Simulation summary

Within RPBE//rev-vdW-DF2, Al(CH3) adsorbed on Al/Sc-terminated Al3Sc(111) precovered with 9.5 C per nm² (1.16 nm² cell) (remark: the same calculation in rev-vdW-DF2 missed its lab check on clean surfaces; the surface itself rearranges; the layer rearranges into a higher form than its reference, and a lower one may exist; the layer has a lower arrangement that the search missed; may include a further rebuilding of the surface) is found to have a formation energy (against Al(s), CH4(g) and H2(g)) of -0.32 eV and a change in adsorption energy from the clean surface (positive if weaker) of -0.60 eV. An N atom (in C9H24NO3Si, which has no bond to the surface; bonded to 3 H and C; donating an H bond to O) of reacted (3-aminopropyl)triethoxysilane (turned into C9H24NO3Si (with H from the slab, with no bond to the surface)) on H-covered Ru(0001) (θ = 1 ML, fcc sites) (surface coverage 0.63 nm⁻²) was studied in PBEsol ΔSCF on r²SCAN+rVV10 geometries (remark: its lab check passed, but had no case like this; other products may be lower; a charge-transfer final state, so the main line may lie higher), where its core-level N 1s binding energy (from the Fermi level, calibrated to one measured line) equals 401.80 eV.